Calculated properties

## TaCo3 in I4/mmm, on the lattice of TaIr3
r2SCAN results
electronic density of states near the Fermi level (within about 0.2 eV): 0.531 states/eV per atom
spin polarization near EF: -57.48 %
maximum atom-resolved spin moment: 1.823 Bohr magnetons

## trigonal Al₃CuNi₂ in #156
HSE03 results
electronic density of states near the Fermi level (within about 0.2 eV): 0.289 states/eV per atom